Computed values

* a single W adatom on Cu(110) under 3% of biaxial tension: r2SCAN+rVV10 (remark: the adatom is metastable, as it's lower once it enters or rearranges the surface; functionals disagree on its spin) d(ad–Cu), shortest, most stable site 2.45 Å, height above the topmost atom of the clean surface at the most stable adsorption site 1.19 Å, Bader charge in the most favourable adsorption site 0.30 e, Hirshfeld spin moment (absolute value) of the adsorbed atom at its global-minimum adsorption site 2.84 μB